Al(CH3)2F(ads) → Al(CH3)F(ads) + CH3(ads) on Rh(100) by rev-vdW-DF2 (remark: this method missed its lab check; no saddle, as the path falls straight to the products; a reactant or product has no intact minimum) -> energy of the proposed path's top relative to the gas-phase reactant -1.09 eV